compound	space group	system	theory	remark	result
ilmenite-type CaSnO₃	-	p-type conduction	r²SCAN + SOC	-	Seebeck coefficient (1e+18 cm⁻³ doping, 900 K) 908 μV/K; Seebeck coefficient (1e+19 cm⁻³ doping, 900 K) 710 μV/K; Seebeck coefficient (1e+20 cm⁻³ doping, 900 K) 512 μV/K; Seebeck coefficient (1e+21 cm⁻³ doping, 900 K) 313 μV/K
La3AlS6	Cmc21	holes	HSE06 + SOC	-	Seebeck coefficient (1e+18 cm⁻³ doping, 900 K) 696 μV/K; Seebeck coefficient (1e+19 cm⁻³ doping, 900 K) 498 μV/K; Seebeck coefficient (1e+20 cm⁻³ doping, 900 K) 301 μV/K; Seebeck coefficient (1e+21 cm⁻³ doping, 900 K) 117 μV/K
Sr(H₂PO₂)₂	C2/c	mobile electrons	r²SCAN + SOC	-	Seebeck coefficient (1e+18 cm⁻³ doping, 900 K) -771 μV/K; Seebeck coefficient (1e+19 cm⁻³ doping, 900 K) -573 μV/K; Seebeck coefficient (1e+20 cm⁻³ doping, 900 K) -375 μV/K; Seebeck coefficient (1e+21 cm⁻³ doping, 900 K) -182 μV/K
HfRh₃B	Pm-3m	p-type conduction	r²SCAN + SOC	The undoped crystal's own electrons and holes change the coefficient by 10 μV/K or more up to 10²⁰ per cm³ at 300 K, up to 10²¹ at 600 K and up to 10²¹ at 900 K, and the second set's often at heavier doping and lower temperature too. Those values, of which some even have their sign reversed, hang on the gap, and on giving electrons and holes the same relaxation time. r2SCAN usually makes a gap too narrow. HSE06 gives these bands a gap of 0.11 eV	Seebeck coefficient (1e+18 cm⁻³ doping, 900 K) -20 μV/K; Seebeck coefficient (1e+19 cm⁻³ doping, 900 K) -15 μV/K; Seebeck coefficient (1e+20 cm⁻³ doping, 900 K) 34 μV/K; Seebeck coefficient (1e+21 cm⁻³ doping, 900 K) 188 μV/K
Janus SnSeS	-	mobile electrons	HSE06 + SOC	-	Seebeck coefficient (1e+18 cm⁻³ doping, 900 K) -682 μV/K; Seebeck coefficient (1e+19 cm⁻³ doping, 900 K) -484 μV/K; Seebeck coefficient (1e+20 cm⁻³ doping, 900 K) -288 μV/K; Seebeck coefficient (1e+21 cm⁻³ doping, 900 K) -111 μV/K
Ba₂YGaS₅	P-1	p-type conduction	r²SCAN + SOC	-	Seebeck coefficient (1e+18 cm⁻³ doping, 900 K) 699 μV/K; Seebeck coefficient (1e+19 cm⁻³ doping, 900 K) 501 μV/K; Seebeck coefficient (1e+20 cm⁻³ doping, 900 K) 306 μV/K; Seebeck coefficient (1e+21 cm⁻³ doping, 900 K) 136 μV/K
Ca₂ScGaS₅	Cmc2₁	mobile electrons	r²SCAN + SOC	-	Seebeck coefficient (1e+18 cm⁻³ doping, 900 K) -608 μV/K; Seebeck coefficient (1e+19 cm⁻³ doping, 900 K) -410 μV/K; Seebeck coefficient (1e+20 cm⁻³ doping, 900 K) -218 μV/K; Seebeck coefficient (1e+21 cm⁻³ doping, 900 K) -66 μV/K
ZrS₂	R-3m	mobile electrons	r²SCAN + SOC	The undoped crystal's own electrons and holes change the coefficient by 10 μV/K or more up to 10¹⁸ per cm³ at 900 K, and the second set's often at heavier doping and lower temperature too. Those values hang on the gap, and on giving electrons and holes the same relaxation time. r2SCAN usually makes a gap too narrow. HSE06 gives these bands a gap of 1.58 eV	Seebeck coefficient (1e+18 cm⁻³ doping, 900 K) -616 μV/K; Seebeck coefficient (1e+19 cm⁻³ doping, 900 K) -496 μV/K; Seebeck coefficient (1e+20 cm⁻³ doping, 900 K) -302 μV/K; Seebeck coefficient (1e+21 cm⁻³ doping, 900 K) -132 μV/K
LiH₂PO₄	Pna2₁	p-type conduction	HSE06 + SOC	-	Seebeck coefficient (1e+18 cm⁻³ doping, 900 K) 834 μV/K; Seebeck coefficient (1e+19 cm⁻³ doping, 900 K) 636 μV/K; Seebeck coefficient (1e+20 cm⁻³ doping, 900 K) 437 μV/K; Seebeck coefficient (1e+21 cm⁻³ doping, 900 K) 235 μV/K
PbPtF₆	R-3m	mobile electrons	HSE06 + SOC	-	Seebeck coefficient (1e+18 cm⁻³ doping, 900 K) -614 μV/K; Seebeck coefficient (1e+19 cm⁻³ doping, 900 K) -417 μV/K; Seebeck coefficient (1e+20 cm⁻³ doping, 900 K) -232 μV/K; Seebeck coefficient (1e+21 cm⁻³ doping, 900 K) -114 μV/K
PtSnSe₄	P2/m	p-type conduction	HSE06 + SOC	-	Seebeck coefficient (1e+18 cm⁻³ doping, 900 K) 295 μV/K; Seebeck coefficient (1e+19 cm⁻³ doping, 900 K) 381 μV/K; Seebeck coefficient (1e+20 cm⁻³ doping, 900 K) 203 μV/K; Seebeck coefficient (1e+21 cm⁻³ doping, 900 K) 70 μV/K
BaTa₂N₄	Cc	mobile electrons	HSE06 + SOC	-	Seebeck coefficient (1e+18 cm⁻³ doping, 900 K) -779 μV/K; Seebeck coefficient (1e+19 cm⁻³ doping, 900 K) -581 μV/K; Seebeck coefficient (1e+20 cm⁻³ doping, 900 K) -383 μV/K; Seebeck coefficient (1e+21 cm⁻³ doping, 900 K) -189 μV/K
ordered AgBSe₁.₅S₀.₅	C2	p-type conduction	r²SCAN + SOC	-	Seebeck coefficient (1e+18 cm⁻³ doping, 900 K) 796 μV/K; Seebeck coefficient (1e+19 cm⁻³ doping, 900 K) 597 μV/K; Seebeck coefficient (1e+20 cm⁻³ doping, 900 K) 400 μV/K; Seebeck coefficient (1e+21 cm⁻³ doping, 900 K) 209 μV/K
KTiPSe5	C2/m	electrons	r²SCAN + SOC	The undoped crystal's own electrons and holes change the coefficient by 10 μV/K or more up to 10¹⁹ per cm³ at 900 K, and the second set's often at heavier doping and lower temperature too. Those values hang on the gap, and on giving electrons and holes the same relaxation time. r2SCAN usually makes a gap too narrow. HSE06 gives these bands a gap of 1.63 eV	Seebeck coefficient (1e+18 cm⁻³ doping, 900 K) -322 μV/K; Seebeck coefficient (1e+19 cm⁻³ doping, 900 K) -491 μV/K; Seebeck coefficient (1e+20 cm⁻³ doping, 900 K) -304 μV/K; Seebeck coefficient (1e+21 cm⁻³ doping, 900 K) -100 μV/K
Ca3SnF2	Cmcm	holes	HSE06 + SOC	-	Seebeck coefficient (1e+18 cm⁻³ doping, 900 K) 715 μV/K; Seebeck coefficient (1e+19 cm⁻³ doping, 900 K) 534 μV/K; Seebeck coefficient (1e+20 cm⁻³ doping, 900 K) 338 μV/K; Seebeck coefficient (1e+21 cm⁻³ doping, 900 K) 157 μV/K
Ag2VO2(PO4)	C2/m	electrons	HSE06 + SOC	-	Seebeck coefficient (1e+18 cm⁻³ doping, 900 K) -812 μV/K; Seebeck coefficient (1e+19 cm⁻³ doping, 900 K) -613 μV/K; Seebeck coefficient (1e+20 cm⁻³ doping, 900 K) -414 μV/K; Seebeck coefficient (1e+21 cm⁻³ doping, 900 K) -212 μV/K
ordered Mg₀.₅Cd₀.₅Se	P-4m2	mobile electrons	HSE06 + SOC	-	Seebeck coefficient (1e+18 cm⁻³ doping, 900 K) -413 μV/K; Seebeck coefficient (1e+19 cm⁻³ doping, 900 K) -223 μV/K; Seebeck coefficient (1e+20 cm⁻³ doping, 900 K) -78 μV/K
CsNdS2	R-3m	electrons	HSE06	-	Seebeck coefficient (1e+18 cm⁻³ doping, 900 K) -662 μV/K; Seebeck coefficient (1e+19 cm⁻³ doping, 900 K) -464 μV/K; Seebeck coefficient (1e+20 cm⁻³ doping, 900 K) -269 μV/K; Seebeck coefficient (1e+21 cm⁻³ doping, 900 K) -104 μV/K
BaSe3	P-421m	electrons	HSE06 + SOC	-	Seebeck coefficient (1e+18 cm⁻³ doping, 900 K) -658 μV/K; Seebeck coefficient (1e+19 cm⁻³ doping, 900 K) -461 μV/K; Seebeck coefficient (1e+20 cm⁻³ doping, 900 K) -274 μV/K; Seebeck coefficient (1e+21 cm⁻³ doping, 900 K) -129 μV/K
huntite-type YGa3(BO3)4	R32	electrons	HSE06 + SOC	-	Seebeck coefficient (1e+18 cm⁻³ doping, 900 K) -652 μV/K; Seebeck coefficient (1e+19 cm⁻³ doping, 900 K) -455 μV/K; Seebeck coefficient (1e+20 cm⁻³ doping, 900 K) -268 μV/K; Seebeck coefficient (1e+21 cm⁻³ doping, 900 K) -111 μV/K
ZnGe₂F₆	C2/c	mobile electrons	HSE06 + SOC	-	Seebeck coefficient (1e+18 cm⁻³ doping, 900 K) -811 μV/K; Seebeck coefficient (1e+19 cm⁻³ doping, 900 K) -612 μV/K; Seebeck coefficient (1e+20 cm⁻³ doping, 900 K) -414 μV/K; Seebeck coefficient (1e+21 cm⁻³ doping, 900 K) -213 μV/K
ordered In₀.₅GaAl₀.₅O₃	C2/c	mobile electrons	HSE06 + SOC	-	Seebeck coefficient (1e+18 cm⁻³ doping, 900 K) -482 μV/K; Seebeck coefficient (1e+19 cm⁻³ doping, 900 K) -287 μV/K; Seebeck coefficient (1e+20 cm⁻³ doping, 900 K) -117 μV/K
NbIrSi	Pnma	p-type conduction	HSE06 + SOC	-	Seebeck coefficient (1e+18 cm⁻³ doping, 900 K) -3 μV/K; Seebeck coefficient (1e+19 cm⁻³ doping, 900 K) -3 μV/K; Seebeck coefficient (1e+20 cm⁻³ doping, 900 K) -2 μV/K; Seebeck coefficient (1e+21 cm⁻³ doping, 900 K) 7 μV/K
Ca₃V₂O₈	R-3m	mobile electrons	r²SCAN + SOC	-	Seebeck coefficient (1e+18 cm⁻³ doping, 900 K) -815 μV/K; Seebeck coefficient (1e+19 cm⁻³ doping, 900 K) -616 μV/K; Seebeck coefficient (1e+20 cm⁻³ doping, 900 K) -418 μV/K; Seebeck coefficient (1e+21 cm⁻³ doping, 900 K) -222 μV/K